r2SCAN+rVV10 + SOC run on H_Se defect in a free-standing 1T-ZrSe2 monolayer (remark: a shallow level, mostly set by the cell's size; depends on the cell's size; such values missed their lab check) finished: ε(+1/0) − Ev = 0.53 eV, donor ionization energy (+1/0) = 0.16 eV, ε(+1/0) vs. vacuum = -5.30 eV